Calculated properties

formula	symmetry	system	method	result
PdNi	R-3m	-	DFT (LDA)	density of states within about 0.2 eV of the Fermi level 1.584 states/eV per atom; mean Fermi velocity 2.986 10⁵ m/s; spin polarisation near the Fermi level -74.49 %; largest spin moment on one atom 0.816 μB
TiVGe4	F222	(110) surface, 8.5 Å film	optB88-vdW	density of states within about 0.2 eV of the Fermi level 0.603 states/eV per atom; spin polarisation near the Fermi level 8.88 %; largest spin moment on one atom 1.617 μB